{"compound": "amorphous indium-zinc oxide (2:1 In:Zn)", "system": "O atom (neighbours Zn at 2.05 Å (which has 4 O), In at 2.06 Å (4 O), In at 2.16 Å (6 O), In at 2.24 Å (5 O)), pristine, quenched model 1, 1 eV broadening, energies calibrated against the measured ZnO peak", "method": "LAK with a full core hole on r2SCAN geometries", "remark": "such values missed their lab check; a learned potential made the glass", "oxygen K-edge XAS onset (0.25 Mb cross-section threshold) [eV]": 531.37, "E_centroid (O K-edge XAS, 528–548 eV) [eV]": 538.30, "location of the 1st of 4 maxima in the O K-edge absorption cross-section [eV]": 532.9, "photon energy of O K-edge absorption peak 2 of 4 [eV]": 534.6, "position of the 3rd of 4 oxygen K-edge X-ray absorption peaks [eV]": 537.5, "O K-edge XANES peak energy (peak 4 of 4) [eV]": 543.5}
{"compound": "nitrogen atom bound to the bare silver(111) surface", "system": "0.87 adsorbates per nm²", "method": "rev-vdW-DF2", "remark": "the same calculation in r2SCAN+rVV10 missed its lab check", "adsorption energy (negative if bound) [eV]": -2.31, "adsorption energy using one-half the total energy of free N2 as the zero [eV]": 2.85}
{"compound": "Zr migration along the fcc Rh Σ11 (113)[1-10] symmetric tilt GB", "method": "RPBE", "remark": "the same calculation in r2SCAN missed its lab check", "vacancy-mediated migration barrier of substitutional Zr on Rh sites along [1-10], as an Zr–vacancy pair [eV]": 1.47, "vacancy-mediated migration barrier of substitutional Zr on Rh sites along [33-2], as an Zr–vacancy pair [eV]": 2.17}
{"compound": "monoclinic ZrO2", "space_group": "#14", "system": "niobium–fluorine defect pair (Nb_Zr–F_O), charge 0, spin 1, on the O site with 3 Zr at a mean 2.09 Å, about C1 symmetry, nucleus: Zr with 7 O at 2.06 to 2.27 Å, 3.38 Å from the atom with the most spin", "method": "PBEsol on HSE06 geometries", "integrated spin magnetization in the atom's Voronoi volume [electrons]": 0.021}
{"compound": "α-quartz SiO2(10-10) with 7.6 vicinal silanols per nm²", "system": "In atom (in C2H6In; bonded to 2 C, and to 2 O of the surface) of the adsorbed product of the step O-H* + InMe3 → O-InMe2* + CH4, coverage 0.76 per nm²", "method": "r2SCAN on r2SCAN+rVV10 geometries", "remark": "the product may have lower forms", "ground-state Bader charge of In [e]": 1.41, "q_Bader(In) with the core hole (hole charge included) [e]": 1.83, "screening electrons gained by the adsorbate with the core hole (Bader count, which overstates charge transfer)": 0.18}
{"compound": "amorphous In-Ga-Zn oxide (In:Ga:Zn = 1:1:2)", "system": "Zn atom (bonded to 4 O; 3.83 Å from the defect) at an O vacancy (charge +2; the missing O was bonded to 2 In and 2 Zn; nearest metals Zn at 1.8 Å, In at 2.3 Å, In at 2.3 Å, Zn at 2.8 Å and Ga at 3.3 Å)", "method": "r²SCAN", "remark": "not checked against measurements; a learned potential made the glass; without the cell's charged background, about 0.2 eV higher per unit of positive charge; with the core hole its sign may differ", "Zn 1s binding energy shift in the initial-state approximation, relative to the Zn mean in the pristine film [eV]": 0.35, "initial-state contribution to the Zn 1s binding energy shift, referenced to the same atom with no defect present [eV]": -0.01}
{"compound": "tetragonal rutile SnO2", "system": "indium substituting for tin, μ_tot(q = 0) = 1 μB, μ_tot(q = -1) = 0 μB", "method": "DD-r2SCAN", "mass-weighted displacement ΔQ between charge states 0 and -1 [amu^½ Å]": 3.35, "largest atomic displacement between the 0 and -1 charge states [Å]": 0.17}
{"compound": "single Hf adatom at an A step (with a square microfacet) of Os(0001)", "method": "transition-state theory on PBEsol with r2SCAN+rVV10's prefactor", "remark": "the same calculation in r2SCAN+rVV10 missed its lab check on barriers", "Γ_hop per path for step descent at 25 °C [s⁻¹]": 0.029, "Γ_hop per path for step descent at 100 °C [s⁻¹]": 18, "Γ_hop per path for step descent at 250 °C [s⁻¹]": 27000, "Γ_hop per path for step descent at 400 °C [s⁻¹]": 1.6e+06}
{"compound": "transition state of the gas-phase abstraction Sn(N(CH3)2)4 + CH3 → Sn(CH3NCH2)(N(CH3)2)3 + CH4", "system": "S = 1/2 pathway", "method": "ωB97X-D3(BJ)", "bond-breaking C···H distance [Å]": 1.27, "bond order (Mayer) of the C–H bond undergoing cleavage": 0.61, "d(C–H) of the forming bond [Å]": 1.48, "MBO of the forming C–H bond": 0.43}
{"compound": "thermal ALD of HfSi on Si-terminated HfSi(210) (axes b < c < a) from Hf(CH3)2Cp2, then SiH3CH3", "system": "doses: 10 Pa for 2 s then 100 Pa for 10 s, with 5 s purges", "method": "a mean-field microkinetic model on RPBE//rev-vdW-DF2 (worse than guessing on published processes)", "remark": "this model missed its lab check; the model has no sink for the precursor's carbon, so any that stays limits growth; no growth of HfSi; that may be false, as this functional puts deposition too far uphill", "net Hf atom uptake per ALD cycle at 400 °C [atoms/nm²]": 0.00, "net Si atom uptake per ALD cycle at 400 °C [atoms/nm²]": 0.00}
{"compound": "elementary step CH3CH(CH3)OH* → CH3CH(CH2)OH* + H* on PF3-covered Ru(0001) with 2.9 preadsorbed PF3 per nm²", "system": "A = 1.02 nm²", "method": "harmonic transition-state theory on rev-vdW-DF2", "remark": "this method missed its lab check on clean surfaces' barriers; may be too fast, as any rise to the separated fragments isn't counted", "200 °C forward rate constant, log10(k/s⁻¹)": 7.1, "300 °C forward rate constant, log10(k/s⁻¹)": 7.9, "400 °C forward rate constant, log10(k/s⁻¹)": 8.5}
{"compound": "AlN", "system": "germanium–germanium defect pair (Ge_Al–Ge_Al), charge +1, spin 1/2, about Cs symmetry, nucleus: N with 3 Al at 1.87 to 1.91 Å and 1 Ge at 1.96 Å, 1.96 Å from the atom with the most spin", "method": "HSE06", "remark": "this charge is never the stable one", "¹⁴N isotropic hyperfine coupling constant [MHz]": 63.0, "¹⁴N dipolar HFCC A_dip (A∥ = A_iso + 2A_dip) [MHz]": 5.96, "¹⁴N nuclear quadrupole coupling constant [MHz]": 1.51, "quadrupole asymmetry parameter": 0.09, "integrated spin magnetization in the atom's Voronoi volume [electrons]": 0.131, "s-orbital spin population in the atom's PAW sphere [electrons]": 0.021}
{"compound": "In-Ga-Zn oxide (amorphous, 2:1:1 metal atomic ratio)", "system": "O atom (bonded to 3 In and 1 Ga; to 2 In and 1 Ga without the defect; 3.37 Å from the defect) at an O vacancy with one H 3.7 Å away (charge -1; as H on metal; the missing O was bonded to 1 In, 1 Ga and 1 Zn; the metals nearest to the vacant site are In at 2.2 Å, In at 2.6 Å, Ga at 3.3 Å, Zn at 3.6 Å and Ga at 3.8 Å)", "method": "HSE06 on r2SCAN geometries", "remark": "such values missed their lab check; a learned potential made the glass; it may ionize in a larger cell; metals trap two of the electrons, and in HSE06 such forms are almost never as stable as charge +1; includes a lasting rearrangement of the glass", "electric quadrupole coupling constant C_Q of the O-17 nucleus [MHz]": -3.51}
{"compound": "4H-SiC", "system": "magnesium–boron defect pair (Mg_Si–B_C), kk configuration on the C and Si sublattices, M = 2 μ_B (q = +1) and 1 μ_B (q = 0), metastable structure at q = 0", "method": "r²SCAN", "remark": "one charge is never the lowest (negative U); this method missed its lab check", "ε(0/+) − Ev [eV]": 1.99, "Ec − ε(0/+) [eV]": 0.62}
{"compound": "polar orthorhombic (Pca21) ZrO2 with Si on 3.12% of the cation sites and Ti on 3.12% of the cation sites", "system": "stress-free, one quasi-random Zr30SiTiO64 cell", "method": "r2SCAN+rVV10", "remark": "not checked against measurements; the polar phase is strongly distorted", "bulk modulus K (VRH) [GPa]": 203, "shear modulus (Voigt–Reuss–Hill average) [GPa]": 78}
{"compound": "adsorption of ClF3 on bare hexagonal La2O3(0001)", "system": "not dissociated, surface concentration 0.83E14 cm-2", "method": "r2SCAN+rVV10", "remark": "at best metastable, as a reacted form is lower in r2SCAN+rVV10", "net atoms-in-molecules (Bader) charge on the adsorbate [e]": -0.53, "vacuum-level change caused by the adsorbate [eV]": 1.27}